rearranged form of amorphous InGaZnO4 with OH, then modified (OH replaced by Br: 0.9 per nm²), recoil ejection of Br from the surface, kick along the outward normal to the Br atom, which has 1 Br-In bond to the surface and is outermost, 1.16 nm² cell at 0 K, one trajectory after a recoil of 4.526 eV by r²SCAN molecular dynamics (remark: a learned potential made the glass) => restoring force F acting on the recoiling Br atom at 16.3 fs 1.45 eV/Å, restoring force F acting on the recoiling Br atom at 32.8 fs 1.48 eV/Å, restoring force F acting on the recoiling Br atom at 52.3 fs 1.25 eV/Å, restoring force F acting on the recoiling Br atom at 73.3 fs 0.97 eV/Å, restoring force F acting on the recoiling Br atom at 97.3 fs 0.65 eV/Å, restoring force F acting on the recoiling Br atom at 122.8 fs 0.41 eV/Å
cubic boron nitride (space group F-43m), mode I cleavage on (100), interlayer spacing 0.90 Å at the cut, B termination on one face and N on the other by r2SCAN (remark: may depend on the slab's thickness) => largest site magnetic moment with the two halves moved rigidly far apart 0.23 Bohr magnetons
gaseous ZrMeF2, name: difluoro(methyl)zirconium by binary-encounter-Bethe (BEB) theory on G0W0 levels//ωB97X-D3(BJ) (remark: not checked against measurements) => Maxwellian-averaged ionization rate coefficient at an electron temperature of 2 eV 4.6e-16 m³/s, Maxwellian-averaged ionization rate coefficient at an electron temperature of 3 eV 2.8e-15 m³/s, Maxwellian-averaged ionization rate coefficient at an electron temperature of 5 eV 1.5e-14 m³/s, Maxwellian-averaged ionization rate coefficient at an electron temperature of 10 eV 7.1e-14 m³/s
Ni3Si (space group Pm-3m), V on Si's site by RPBE on r²SCAN geometries (remark: not checked against measurements) => defect formation energy of dissolved V, chemical potentials fixed by bulk V and bulk Si 0.89 eV
the gas-phase protolysis HfI4 + (CH3)3CNH2 → Hf((CH3)3CNH)I3 + HI by PBE0-D3(BJ)//ωB97X-D3(BJ) (remark: the same calculation in ωB97M-V missed its lab check on transition metals' reaction enthalpies) => enthalpy change from reactants to products at 298 K 46.5 kJ/mol
shorted metal-ferroelectric-metal structure of Pca2_1 Hf0.5Zr0.5O2(001) with Ta-terminated TaN(111) as top and bottom electrodes, 8 cation planes thick, ordered alloy, rock-salt TaN strained to fit the film, abrupt single-domain model, polarization counted from cubic fluorite, with 1 O removed for each outermost cation at its top interface by LDA on r²SCAN+rVV10 geometries (remark: not checked against measurements; an electrode reconstructed; such voltages were far off in lab checks, mostly with the wrong sign) => (φn^top − φn^bottom)/e at zero displacement field -0.33 V
monoclinic zirconium dioxide (space group P21/c), chlorine–strontium defect pair (Cl_O–Sr_Zr), defect charge +3, O site with CN = 3, host d(O–Zr) = 2.05–2.16 Å by r2SCAN => Bader effective charge of an individual O atom at a distance of 1.6 Å from the defect center -0.98 e, Bader effective charge of an individual O atom at a distance of 1.7 Å from the defect center -0.97 e, Bader effective charge of an individual Zr atom at a distance of 2.7 Å from the defect center 2.59 e, q_Bader(O) averaged over 3 atoms 3.1 Å from the defect center -1.33 e, Bader effective charge of an individual O atom at a distance of 3.2 Å from the defect center -1.35 e, q_Bader(O) averaged over 2 atoms 3.4 Å from the defect center -1.35 e
reaction in which aqueous H2O2 retains its O–O bond while splitting the Hf–N bond of a HfF3-NHHf(OH)3 cluster mimicking an oxidized hafnium nitride surface, with 3 extra explicit water molecules and 1 M etchant, route where the new group first attaches to the metal by PBE0-D3(BJ)/SMD//B3LYP-D4 (remark: this method missed its lab check; the change with temperature is unreliable; the metal has fewer neighbors than in many solids, so may react far more easily than its film; the metal may hold too few waters; ωB97M-V's barriers on metals are below measured ones; forms with a further bridge, which can be much lower, were left out) => common logarithm of the transition-state theory (TST) rate per bond per second in 1 molar etchant at 80 °C 3.5
Ge–H oxidation in GeH2(SiH3)–H (SiGe cluster model) by H2SO5(aq), microsolvated by 3 additional waters, 1 M etchant with its components preassociated, oxidation in a single step by PBE0-D3(BJ)/SMD//B3LYP-D4 (remark: this method missed its lab check; B3LYP-D4 and ωB97M-V disagree, so the saddle may be misplaced; ωB97M-V's barriers for Ge and SiGe are far above those from measured etch rates) => ΔG‡ at 25 °C (maximum rise in G from the reactants or any prior minimum) 103.5 kJ/mol, log10(k_Eyring/s⁻¹) per bond at 25 °C with 1 mol/L pre-associated etchant -5.3
HfO2 (space group Pca21), C on O's site next to Sc on Hf's site, charge 0, spin 1/2, on the O site with 3 Hf at a mean 2.10 Å, about C1 symmetry, nucleus: Hf with 7 O at 2.03 to 2.25 Å, 4.64 Å from the atom with the most spin by r²SCAN on HSE06 geometries (remark: this charge is never the stable one; the electron may be partly the host's own; the isotropic part lacks core polarization) => ¹⁷⁷Hf Fermi contact hyperfine interaction 11.2 MHz, ¹⁷⁷Hf anisotropic hyperfine parameter b (A∥ = a + 2b) 0.56 MHz
Cr at the Σ11 (113)[1-10] symmetric tilt grain boundary of fcc Rh, solute coverage of one atom per 0.84 nm² by RPBE (remark: only its sign in r2SCAN was checked against measurements) => Rice-Wang change in work of separation per solute atom, solute left in its as-cleaved position (negative if embrittling) 0.33 eV
amorphous Al2O3 with 7.2 OH per nm², Mo atom (bonded to 4 N) of intact adsorbed Mo(NtBu)2(NMe2)2, coverage 0.45 per nm² by HSE06 ΔSCF on r²SCAN+rVV10 geometries (remark: not checked against measurements; one small patch, and a learned potential made the glass; the surface is metastable, as it has a lower form; at best metastable, as a reacted form is lower; a bond of the surface opens; less sure for a transition metal in a compound) => core-level Mo 3d5/2 binding-energy shift (relative to Mo bonded to 4 N in gaseous Mo(NtBu)2(NMe2)2) 0.70 eV
excess sulfur atom in a-W2N, in one cell, at the most stable site, with nearby atoms W 2.35, W 2.37, W 2.47, W 2.49, W 2.53, N 2.62, N 2.66 Å away by r2SCAN (remark: a most stable site has a host atom moved to another place, and a lower one may have been missed; a learned potential made the glass) => Bader atomic charge q(S) -0.93 e, rough estimate of the partial volume of sulfur 7.6 Å³, maximum host-atom displacement (N atom) 3.33 Å
clean Co(0001) surface, surface Co atom (bonded to 9 Co, and to C of the adsorbate; 0.1 Å above the adsorbate-free surface's top heavy atom) beside intact adsorbed W(CO)6, at a coverage of 1.19/nm² by PBEsol ΔSCF on r²SCAN+rVV10 geometries (remark: its lab check passed, but had no case like this; at best metastable, as a reacted form is lower; about the mean of a spin-split line) => Co 2p3/2 binding energy shift relative to the substrate peak 0.08 eV
the aqueous equilibrium [Hf(OH)6]²⁻ + C6H5NO2 ⇌ [Hf(C6H4NO2)(OH)5]²⁻ + H2O, ligand, in any protonation state: picolinate by ωB97M-V/SMD//B3LYP-D4 with no outer waters (remark: not checked against measurements, and ωB97M-V/SMD's mean absolute error on binding constants is 9.3 log units) => log K at 25 °C 6.4, standard free energy of reaction (ΔG°_r, 25 °C) -36.8 kJ/mol
reaction SiHCl3* → SiHCl2* + Cl* on Si-terminated Mo3Si(110) precovered with 3.0 CO per nm², lateral cell area: 1.35 nm² by r²SCAN+rVV10//rev-vdW-DF2 (remark: the same calculation in rev-vdW-DF2 missed its lab check on clean surfaces' barriers; any barrier to entering the layer is left out; DFT didn't follow the whole path) => ETS relative to the gas-phase reactant -0.47 eV